DFT results

With r2SCAN+rVV10 with HSE06 band edges, we obtain for the V(110)/TiO₂(101) (rutile structure) interface an electron barrier of 0.439 eV.
Calculations on the 1L-WSSe (S side down)/Nb₂CS₂ interface with r2SCAN+rVV10 with HSE06 band edges (remark: this method failed a lab check: a barrier's change between two contacts, against spectra) yield an electron barrier of 1.49 eV and a hole barrier of 0.441 eV.
With r2SCAN with HSE06 band edges, we obtain for Dy on BP(001) (remark: this method failed a lab check: a barrier's change between two contacts on one III–V crystal; this method failed a lab check: a barrier's change between two nitrides or other such compounds on Si or Ge; 4f levels left out) an electron barrier of 0.549 eV and a hole barrier of 1.40 eV.
With r2SCAN+rVV10 with HSE06 band edges, we obtain for I4/mmm TiAl3(001) on Fm-3m NaCl(100), fit 2 (remark: this method failed a lab check: a barrier's change between two metals on one substrate) an electron barrier of 2.32 eV and a hole barrier of 4.37 eV.
With r2SCAN+rVV10 with HSE06 band edges, we obtain for I4/mcm Ta₂B(001) on Fd3̄m ZnGa₂O₄(100) (remark: this method failed a lab check: a barrier's change between two metals on one substrate) an electron barrier of 0.493 eV and a hole barrier of 3.93 eV.
With r2SCAN+rVV10 with HSE06 band edges, we obtain for I4/m Nb21S8(100) on Fm-3m BaSe(100) (remark: this method failed a lab check: a barrier's change between two metals on one substrate) an electron barrier of 0.0970 eV and a hole barrier of 2.57 eV.
With r2SCAN+rVV10 with HSE06 band edges, we obtain for P6₃/m Nb₃Te₄(112̄0) on P2₁/m V₂O₅(001) (remark: this method failed a lab check: a barrier's change between two metals on one substrate) an electron barrier of 0.317 eV and a hole barrier of 2.52 eV.
Calculations on the 1L-arsenene/Ti(112̄0) interface with r2SCAN+rVV10 with HSE06 band edges (remark: the sheet didn't stay whole; this method failed a lab check: a barrier's change between two contacts, against spectra) yield an electron barrier of 1.35 eV and a hole barrier of 0.755 eV.
Calculations on P6̄m2 WN(101̄0) on P4₂/nmc ZrO₂(100), lattice match 4 with r2SCAN+rVV10 with HSE06 band edges (remark: this method failed a lab check: a barrier's change between two metals on one substrate) yield an electron barrier of 2.63 eV and a hole barrier of 3.06 eV.
Calculations on Pbcn Mo₂C(010) on P4₂/mnm ZnF₂(100) with r2SCAN+rVV10 with HSE06 band edges (remark: this method failed a lab check: a barrier's change between two metals on one substrate) yield an electron barrier of 1.65 eV and a hole barrier of 4.51 eV.
Calculations on monolayer ZrSe2 on Pd(100) with r2SCAN+rVV10 with HSE06 band edges (remark: this method failed a lab check: a barrier's change between two contacts, against spectra) yield an electron barrier of 0.420 eV and a hole barrier of 0.623 eV.
With r2SCAN+rVV10 with HSE06 band edges, we obtain for P63/mmc Cd(0001) on F-43m BP(110) (remark: this method failed a lab check: a barrier's change between two metals on one substrate) an electron barrier of 1.33 eV and a hole barrier of 0.616 eV.